First-principles data

[r²SCAN] LaRh2Ga5 (space group Immm, No. 71): product of resistivity and electron mean free path along the least favourable axis = 20.6 ×10⁻¹⁶ Ω m²
[r²SCAN] MnFeAl (space group I4mm, No. 107): product of resistivity and electron mean free path along the least favourable axis = 11.4 ×10⁻¹⁶ Ω m², charge-current spin polarization P_j = 74 %
[r²SCAN] Cu2Au6Zn (space group P42/mnm, No. 136): product of resistivity and electron mean free path along the least favourable axis = 11.4 ×10⁻¹⁶ Ω m²
[r²SCAN] Sc3CoPt2 (space group Cmmm): product of resistivity and electron mean free path along the least favourable axis = 13.4 ×10⁻¹⁶ Ω m², charge-current spin polarization P_j = 26 %
[r²SCAN+U+rVV10] CsHg2MnI8 (space group P-1): product of resistivity and electron mean free path along the least favourable axis = 357 ×10⁻¹⁶ Ω m², charge-current spin polarization P_j = 81 %
[r²SCAN] Sc2CoPdGa4 (space group Amm2): product of resistivity and electron mean free path along the least favourable axis = 27.0 ×10⁻¹⁶ Ω m²
[r²SCAN] Co3Ru (space group I4/mmm): product of resistivity and electron mean free path along the least favourable axis = 9.97 ×10⁻¹⁶ Ω m², charge-current spin polarization P_j = -40 %
[r²SCAN] La6Ga2Al (space group Immm, No. 71): product of resistivity and electron mean free path along the least favourable axis = 50.6 ×10⁻¹⁶ Ω m², charge-current spin polarization P_j = 8 %
[r²SCAN] Sr2Mg5Zn5 (space group Pmmm): product of resistivity and electron mean free path along the least favourable axis = 17.1 ×10⁻¹⁶ Ω m²
[r²SCAN] Hf2TiPd3 (space group Cmmm, No. 65): product of resistivity and electron mean free path along the least favourable axis = 13.3 ×10⁻¹⁶ Ω m²
[r²SCAN] Hf2Ta2Rh (space group I4/mmm, No. 139): product of resistivity and electron mean free path along the least favourable axis = 23.8 ×10⁻¹⁶ Ω m²
[r²SCAN] CaPt2Al5 (space group Immm, No. 71): product of resistivity and electron mean free path along the least favourable axis = 20.2 ×10⁻¹⁶ Ω m²
[r²SCAN] Sr2PdPt3Sn4 (space group P-4m2): product of resistivity and electron mean free path along the least favourable axis = 44.0 ×10⁻¹⁶ Ω m²
[r²SCAN] MgZrAu4 (space group Cmmm, No. 65): product of resistivity and electron mean free path along the least favourable axis = 21.5 ×10⁻¹⁶ Ω m²
[r²SCAN] Rh3Ir3Pt (space group R-3): product of resistivity and electron mean free path along the least favourable axis = 6.17 ×10⁻¹⁶ Ω m²
[r²SCAN] Mg5AgAu2 (space group Pbam): product of resistivity and electron mean free path along the least favourable axis = 13.4 ×10⁻¹⁶ Ω m²